Calculated properties

* orthorhombic YScCu₂O₂TeSe (Imm2, No. 44): SCAN (remark: doubtful: it includes the strain energy of another functional's geometry) enthalpy of mixing ΔH_mix from the P4mm end members YScCu₂O₂Se₂ and YScCu₂O₂Te₂ 9.407 meV atom⁻¹